Calculated properties

At the r2SCAN level, O₄Rb₄Si [C2/c, No. 15] shows an effective mass of electrons at an angle of 7° to the crystallographic c axis of 0.48 m_e and an effective mass of electrons in the plane perpendicular to that direction of 0.46 m_e. According to r2SCAN, BaBeF₄ [Pnma, No. 62] has an electron effective mass along the b axis of 0.47 m_e, an electron effective mass along a of 0.59 m_e and an effective electron mass in the c direction of 0.62 m_e. According to r2SCAN, N₆Na₃Nb₂Pa [C2/m, No. 12] has an electron effective mass along the b axis of 0.34 m_e, an effective mass mn* for electrons 15° away from [101] of 1.4 m_e and an effective mass of electrons at an angle of 25° to the crystallographic c axis of 11 m_e. According to r2SCAN+U, InNiO₆Pu [P-31c, No. 163] has an effective mass of conduction electrons within the a–b plane of 3.8 m_e and an effective electron mass in the c direction of 10 m_e. At the r2SCAN+U level, FeLiO₂ [Pna2₁, No. 33] shows an effective electron mass in the c direction of 14 m_e and an electron effective mass along the b axis of 19 m_e. At the r2SCAN level, K2Cr2US6 [C2/m] shows an electron effective mass along a of 0.82 m_e, an electron effective mass along the b axis of 0.84 m_e and an out-of-plane (⊥ ab) electron effective mass m* of 7.1 m_e. At the r2SCAN+rVV10 level, GeRbS₄Y [P2₁/m, No. 11] shows an electron effective mass along the b axis of 0.44 m_e, an electron effective mass along a of 0.88 m_e and an out-of-plane (⊥ ab) electron effective mass m* of 37 m_e. At the r2SCAN level, Nd₂O₂S [P-3m1, No. 164] shows an effective mass of conduction electrons within the a–b plane of 0.60 m_e and an effective electron mass in the c direction of 0.84 m_e. According to r2SCAN+rVV10, AcAgCl₆Na₂ [R3, No. 146] has an effective mass of conduction electrons within the a–b plane of 0.45 m_e and an effective electron mass in the c direction of 0.47 m_e. According to r2SCAN+rVV10, Br₆CdRb₂Sn [R-3, No. 148] has an effective mass of conduction electrons within the a–b plane of 0.33 m_e and an effective electron mass in the c direction of 0.37 m_e. According to r2SCAN, AuGaH₆Rb₂ [Cm, No. 8] has an electron effective mass along the b axis of 0.57 m_e, a me* at 3° from a of 1.4 m_e and an electron effective mass me* at 3° from the (001) normal of 4.2 m_e. According to r2SCAN, O₆Ta₂Zn [P321, No. 150] has an effective mass of conduction electrons within the a–b plane of 6.1 m_e and an effective electron mass in the c direction of 0.87 m_e.